Simulation summary

Compound & Method & Remark & Formation energy [eV] \\
\hline
threefold vacancy beside Ti in HfO2 at Δμ(O) = −2.8 eV & r2SCAN (Freysoldt) & Fermi level 2 eV below the conduction edge & 2.86 \\